crystal  system  functional  remark  result
Al(C2H5)F(ads) on Ni2Al3(10-11) with Al termination  -  RPBE//rev-vdW-DF2  the same calculation in rev-vdW-DF2 missed its lab check  formation energy (against Al(s), CH4(g), HF(g) and H2(g)) -0.47 eV
1,3-CHD on Ru(0001) with 2.0 preadsorbed CH2CHCHCH2 per nm²  1.02 nm² cell, chd: 1,3-cyclohexadiene  rev-vdW-DF2  this method missed its lab check on clean surfaces  adsorption energy (negative if bound) -1.97 eV; change in adsorption energy from the clean surface (positive if weaker) 0.50 eV
amorphous indium-zinc oxide (1:5 In:Zn)  O atom (bonded to 4 Zn; 2.64 Å from the defect) at an O vacancy with one H 3.5 Å away (charge -1; as H on metal; the missing O was bonded to 1 In and 3 Zn; the metals nearest to the vacant site are In at 1.6 Å, Zn at 1.9 Å, Zn at 2.6 Å, Zn at 2.6 Å and Zn at 3.0 Å)  HSE06 on r2SCAN geometries  such values missed their lab check; a learned potential made the glass; metals trap two of the electrons, and in HSE06 such forms are almost never as stable as charge +1; includes a lasting rearrangement of the glass  quadrupole coupling C_Q of ¹⁷O 2.18 MHz
reaction AlH2(MeCp)* → AlH2* + (MeCp)* on Al-terminated D023-ZrAl3(110)  -  rev-vdW-DF2  -  Al-C distance in the transition state (breaking bond) 2.38 Å; magnitude of the transition state's imaginary frequency (rigid slab) 41 cm-1; net Bader charge on the adsorbate in the transition state -1.18 e; zero-point correction to the forward barrier -0.05 eV